{"formula": "C", "sg": "R-3m", "case": "strained +3.6% in shear between [1-100] and [0001]", "xc": "vdW-DF3-opt1", "remark": "doubtful", "softest optical mode frequency at q = 0 (negative if unstable) [cm⁻¹]": 30.52}
{"formula": "Ba2H7Re", "sg": "Cm", "case": "+1.6% biaxial strain parallel to (001), zero out-of-plane strain", "xc": "r²SCAN", "softest optical mode frequency at q = 0 (negative if unstable) [cm⁻¹]": -45.65, "orientationally averaged electronic relative permittivity ε_r,∞": 4.135, "n_avg (long-wavelength limit, mean over directions)": 2.034}
{"formula": "BiLiS2", "sg": "R-3m", "xc": "r²SCAN", "softest optical mode frequency at q = 0 (negative if unstable) [cm⁻¹]": -91.81, "orientationally averaged electronic relative permittivity ε_r,∞": 6.526, "n_avg (long-wavelength limit, mean over directions)": 2.554, "birefringence (n_e − n_o)": -0.853}
{"formula": "Bi2In4PSb", "sg": "I-4", "xc": "BLYP", "softest optical mode frequency at q = 0 (negative if unstable) [cm⁻¹]": 33.35}
{"formula": "TiNbO4", "sg": "Cmmm", "xc": "GGA-PBEsol", "softest optical mode frequency at q = 0 (negative if unstable) [cm⁻¹]": 122.7}
{"formula": "anti-CdI2-type OTi2", "case": "+2% axial strain along [1-100] at fixed cross-section", "xc": "SevenNet-l3i5 (machine-learned potential)", "softest optical mode frequency at q = 0 (negative if unstable) [cm⁻¹]": 180.3}
{"formula": "Br2ClY", "sg": "C2/m", "case": "(001)-plane biaxial strain: +2.25%", "xc": "LDA", "softest optical mode frequency at q = 0 (negative if unstable) [cm⁻¹]": 36.10}
{"formula": "BaGa2O4", "sg": "P6322", "xc": "GGA-PBEsol", "softest optical mode frequency at q = 0 (negative if unstable) [cm⁻¹]": -94.25, "orientationally averaged electronic relative permittivity ε_r,∞": 3.499, "n_avg (long-wavelength limit, mean over directions)": 1.871, "birefringence (n_e − n_o)": -0.017}
{"formula": "Mg5S2Te3", "sg": "I-4m2", "xc": "r²SCAN", "softest optical mode frequency at q = 0 (negative if unstable) [cm⁻¹]": 43.92, "orientationally averaged electronic relative permittivity ε_r,∞": 4.645, "n_avg (long-wavelength limit, mean over directions)": 2.155, "birefringence (n_e − n_o)": 0.008}
{"formula": "hcp Ir", "case": "+3.6% biaxial strain parallel to (11-20), zero out-of-plane strain", "xc": "HSE", "softest optical mode frequency at q = 0 (negative if unstable) [cm⁻¹]": 98.97}
{"formula": "ClFILa", "sg": "R3m", "case": "+1.5% biaxial strain parallel to (0001), zero out-of-plane strain", "xc": "rVV10", "softest optical mode frequency at q = 0 (negative if unstable) [cm⁻¹]": 74.26}
{"formula": "BaMoO4", "sg": "Cmcm", "xc": "LDA", "softest optical mode frequency at q = 0 (negative if unstable) [cm⁻¹]": 17.34}
{"formula": "15R-SiC", "sg": "R3m", "case": "+1.6% uniaxial strain along [11-20]", "xc": "Tersoff (force field)", "softest optical mode frequency at q = 0 (negative if unstable) [cm⁻¹]": 175.4}
{"formula": "La2MgSr", "sg": "Fm-3m", "xc": "MACE-MPA-0 (machine-learned potential)", "softest optical mode frequency at q = 0 (negative if unstable) [cm⁻¹]": 77.45}
{"formula": "Ba2O2Te", "sg": "C2/m", "xc": "r²SCAN", "softest optical mode frequency at q = 0 (negative if unstable) [cm⁻¹]": 61.09}
{"formula": "MgO3V", "sg": "Cmcm", "xc": "r²SCAN", "softest optical mode frequency at q = 0 (negative if unstable) [cm⁻¹]": 92.38}